Calculated properties

r²SCAN gives Ge at the Σ5 (001) twist grain boundary in fcc Cu (substituting on the most compressed Cu site, one solute atom per 0.64 nm²) (remark: this method missed its lab check) a segregation energy from a substitutional site in bulk Cu (negative if bound) of 0.04 eV.